DFT results

Compound, Space group, System, Theory, Remark, Result
clean ruthenium (0001) surface, -, "reaction Ru(tmm)(CO)3 → C7H5O3Ru* + H* (by C-H scission; Ru(tmm)(CO)3 = tricarbonyl(trimethylenemethane)ruthenium) at a full inhibitor layer of acetic acid (bound by AcOH → C2H3O2* + ½ H2; 7.6 per nm²), cell footprint 1.57 nm², gas pressure set to 10 Pa", transition-state theory on r2SCAN+rVV10, "not checked against measurements; from a constrained structure, not a true saddle; the final products' energy is unknown; the inhibitors move aside, over an unknown barrier; with estimated vibrations", "log10(net TOF / s⁻¹) at 150 °C, without competing reactions -61.1; log10(net TOF / s⁻¹) at 250 °C, without competing reactions -49.6; log10(net TOF / s⁻¹) at 350 °C, without competing reactions -41.8"
monoclinic IGZO, P2/m, "Al_Ga-V_O pair, with an ordered cation distribution, O site with local environment 1 Ga + 3 In, mean neighbour distance 2.15 Å, net spin moment 1 μB when the charge is +1 and 0 μB when it is 0, in a metastable geometry when it is 0", HISS, one charge is never the lowest (negative U); the pair isn't bound at some charges, mass-weighted displacement ΔQ between charge states +1 and 0 4.00 amu^½ Å; maximum atomic displacement between charge states +1 and 0 0.23 angstrom
α-cristobalite SiO2(101) with 4.9 single silanols per nm², -, "band of the skeletal bend at C bonded to Mo and O (mixed with the skeletal bend at Mo bonded to five C and O; the 3rd highest in wavenumber of 4 such; one mode per cell) at the reacting site after the step Mo(CO)6 → Mo(CO)5* + CO, 1.6 nm² cell", r2SCAN+rVV10, such values missed their lab check in r2SCAN+rVV10; the product may have lower forms, harmonic normal-mode frequency 478 cm⁻¹; ω_harm (D in place of H) 478 cm⁻¹
"three-step thermal ALD of Mo on the Mo(110) surface with sequential MoOCl3, CH3CH2I and H2 exposures", -, "doses: 10 Pa for 2 s then 100 Pa for 10 s then 100 Pa for 10 s, with 5 s purges", a mean-field microkinetic model on r2SCAN+rVV10//rev-vdW-DF2 (worse than guessing on published processes), "this model missed its lab check; saturation is unsure, as dense layers rebuild the surface; no growth of Mo; that may be false, as this functional puts deposition too far uphill", net Mo GPC at 200 °C 0.00 atoms/nm²
"atomic O adsorbed on hydroxylated monoclinic HfO2(001), with 7.6 bridging OH per nm²", -, coverage 0.95 per nm², r2SCAN+rVV10, not checked against measurements, "ΔE_ads (negative means binding) -2.33 eV; adsorption energy E_ads, with ½ E(O2) as the adsorbate reference 0.50 eV"
wurtzite beryllium oxide, -, "Cr_Be, defect density 1e20 cm-3, -1 charge state, 5 unpaired spins, 300 K, BTE-RTA, electron-phonon scattering not included", r2SCAN + T-matrix and Boltzmann transport, this method missed its lab check on dopants that give free carriers; the defect's scattering is probably a little low; leaves out scattering by the defect's spin or reorientation, frequency below which phonons carry 50% of the heat 9.4 THz; phonon mean-free-path threshold below which 50% of heat conduction occurs 41 nm
the reaction H2* → 2 H* on Rh(111) precovered with 2.5 (Cp) per nm², -, 1.57 nm² cell, harmonic transition-state theory on RPBE//rev-vdW-DF2, -, "log10 kb (s⁻¹ per site, unit coverages) at 300 °C 7.9; log10(sr) at 300 °C, with sr the reactive sticking coefficient without blocking by the layer -2.7"
elementary step Co(CH2CHCH2)(CO)3* → Co(CO)3* + CH2CHCH2* on CoSi(100) with mixed Co/Si termination, -, -, rev-vdW-DF2, this method missed its lab check, "ETS − EIS, with the adsorbed reactant as initial state 1.17 eV; ETS − E(gas-phase reactant) -0.84 eV"
4H-SiC, P63mc, "interstitial F next to interstitial F, 4H polytype, charge -1, spin 1/2, about Cs symmetry, nucleus: Si with 4 C at 1.81 to 1.90 Å, 1.81 Å from the atom with the most spin, mean of 2 alike", r2SCAN on HSE06 geometries, this charge is never the stable one; the isotropic part lacks core polarization, Si-29 contact hyperfine constant 25.9 MHz; silicon-29 dipolar hyperfine coupling constant (A∥ − A_iso)/2 0.88 MHz
added oxygen atom in amorphous TiSi, -, "one cell, most stable site, distances to neighboring Ti atoms 1.94, 1.98, 1.99 and 2.02 Å, without ZPE correction", r2SCAN, not checked against measurements; a learned potential made the glass, ΔE_sol per atom from triplet O2(g) at the lowest-energy site -4.07 eV